DFT results

| Crystal | Case | Theory | Remark | Decadic logarithm of the maximum total rate coefficient for single-step unimolecular decomposition in s⁻¹ at 100 °C | Decadic logarithm of the maximum total rate coefficient for single-step unimolecular decomposition in s⁻¹ at 200 °C | Decadic logarithm of the maximum total rate coefficient for single-step unimolecular decomposition in s⁻¹ at 300 °C | Decadic logarithm of the maximum total rate coefficient for single-step unimolecular decomposition in s⁻¹ at 400 °C | Minimum possible temperature for the overall single-step unimolecular decomposition rate to reach 0.01 s⁻¹ [°C] |
|---|---|---|---|---|---|---|---|---|
| gaseous MoCl4 | 10 Pa in 100 Pa N₂ | unimolecular rate theory on ωB97M(2)//PBE0-D3(BJ) | the same calculation in ωB97M-V missed its lab check on main-group rates | -29.5 | -20.0 | -14.1 | -10.0 | 785 |
| gaseous TaCp(CO)4 | 10 Pa in 100 Pa N₂ | unimolecular rate theory on r2SCAN-D4//PBE0-D3(BJ) | the same calculation in ωB97M-V missed its lab check on main-group rates; the fastest channel needs a change of spin, so may be far slower; a ground state's spin is unsure | -13.4 | -6.6 | -2.2 | 0.9 | 305 |